Simulation summary

alpha-Al2O3 (space group R-3c), Be on Al's site, charge -1, Be relaxed off the site, no free-carrier scattering, 1e20 defects/cm³, averaged over directions
functional: HSE06 (partly with r²SCAN force constants) + T-matrix and Boltzmann transport
remark: the same calculation in r2SCAN missed its lab check on dopants that give free carriers; the defect's scattering is probably a little low
lattice thermal conductivity at 300 K (free paths limited by boundaries to 20 nm): 11.5 W/(m K)
lattice thermal conductivity at 300 K (free paths limited by boundaries to 100 nm): 18.7 W/(m K)
lattice thermal conductivity at 300 K (free paths limited by boundaries to 1000 nm): 27.5 W/(m K)

monoclinic HfO2 (space group #14), fluorine substituting for oxygen (F_O), threefold-coordinated O site, +1 charge state, free-carrier scattering neglected, directionally averaged
functional: HSE06 (partly with r²SCAN force constants) + T-matrix and Boltzmann transport
remark: the same calculation in r2SCAN missed its lab check on dopants that give free carriers; the defect's scattering is probably a little low; the host's anharmonic force constants fit less well than usual
lattice thermal conductivity at 300 K (1e17 defects/cm³): 13.1 W/(m K)
lattice thermal conductivity at 300 K (1e18 defects/cm³): 13.0 W/(m K)
lattice thermal conductivity at 300 K (1e19 defects/cm³): 13.0 W/(m K)
lattice thermal conductivity at 300 K (1e20 defects/cm³): 12.5 W/(m K)
lattice thermal conductivity at 300 K (1e21 defects/cm³): 9.94 W/(m K)

4H-SiC, zinc substituting for carbon (Zn_C), polytype 4H, site C_h, q = -1, unpaired electrons: 1, N_def = 1E20 cm^-3, carrier scattering excluded, direction-averaged
functional: PBEsol (partly with r²SCAN force constants) + T-matrix and Boltzmann transport
remark: the same calculation in r2SCAN missed its lab check on dopants that give free carriers; the defect's scattering is probably a little low; leaves out scattering by the defect's spin or reorientation; rough, as its electronic state depends on the k-points; sensitive to a small gap between the defect's levels
lattice thermal conductivity at 300 K (free paths limited by boundaries to 20 nm): 20.7 W/(m K)
lattice thermal conductivity at 300 K (free paths limited by boundaries to 100 nm): 37.2 W/(m K)
lattice thermal conductivity at 300 K (free paths limited by boundaries to 1000 nm): 54.6 W/(m K)

wurtzite AlN, rhenium substituting for aluminum (Re_Al), charge state +2, 2 unpaired electrons, free-carrier scattering neglected, directionally averaged
functional: PBEsol (partly with r²SCAN force constants) + T-matrix and Boltzmann transport
remark: the same calculation in r2SCAN missed its lab check on dopants that give free carriers; the defect's scattering is probably a little low; leaves out scattering by the defect's spin or reorientation
lattice thermal conductivity at 300 K (1e17 defects/cm³): 309 W/(m K)
lattice thermal conductivity at 300 K (1e18 defects/cm³): 288 W/(m K)
lattice thermal conductivity at 300 K (1e19 defects/cm³): 215 W/(m K)
lattice thermal conductivity at 300 K (1e20 defects/cm³): 90.8 W/(m K)
lattice thermal conductivity at 300 K (1e21 defects/cm³): 21.7 W/(m K)

diamond (C), antimony at a substitutional site (Sb_C), N_defect = 1e20 cm^-3, charge state +1, free-carrier scattering omitted
functional: HSE06 (partly with r²SCAN force constants) + T-matrix and Boltzmann transport
remark: the same calculation in r2SCAN missed its lab check on dopants that give free carriers; from a small supercell, whose images affect the defect strongly
lattice thermal conductivity at 300 K (free paths limited by boundaries to 20 nm): 63.3 W/(m K)
lattice thermal conductivity at 300 K (free paths limited by boundaries to 100 nm): 169 W/(m K)
lattice thermal conductivity at 300 K (free paths limited by boundaries to 1000 nm): 304 W/(m K)

beta-Ga2O3, O vacancy, O site (CN = 3, two octahedral Ga neighbors), defect charge +2, defect density 1e20 cm^-3, carrier scattering of phonons excluded, mean over crystal directions
functional: PBEsol (partly with r²SCAN force constants) + T-matrix and Boltzmann transport
remark: the same calculation in r2SCAN missed its lab check on dopants that give free carriers; the defect's scattering is probably a little low; a lower structure may have been missed; this charge state may not be the stable one
lattice thermal conductivity at 300 K (free paths limited by boundaries to 20 nm): 4.59 W/(m K)
lattice thermal conductivity at 300 K (free paths limited by boundaries to 100 nm): 6.71 W/(m K)
lattice thermal conductivity at 300 K (free paths limited by boundaries to 1000 nm): 9.65 W/(m K)

zincite (ZnO), iron substituting for zinc (Fe_Zn), 1 × 10^20 defects per cm^3, each with charge +1 and 5 unpaired electrons, no phonon scattering by free carriers
functional: HSE06 (partly with r²SCAN force constants) + T-matrix and Boltzmann transport
remark: the same calculation in r2SCAN missed its lab check on dopants that give free carriers; the defect's scattering is probably a little low; leaves out scattering by the defect's spin or reorientation
lattice thermal conductivity at 300 K (perpendicular to c): 49.7 W/(m K)
lattice thermal conductivity at 300 K (along c): 51.1 W/(m K)

rutile SnO2, interstitial hydrogen (H_i), direction-averaged, q = +1, n_def = 1e20 cm⁻³, carrier-phonon scattering not included
functional: HSE06 (partly with r²SCAN force constants) + T-matrix and Boltzmann transport
remark: the same calculation in r2SCAN missed its lab check on dopants that give free carriers; the defect's scattering is probably a little low
lattice thermal conductivity at 300 K (free paths limited by boundaries to 20 nm): 11.4 W/(m K)
lattice thermal conductivity at 300 K (free paths limited by boundaries to 100 nm): 21.5 W/(m K)
lattice thermal conductivity at 300 K (free paths limited by boundaries to 1000 nm): 33.8 W/(m K)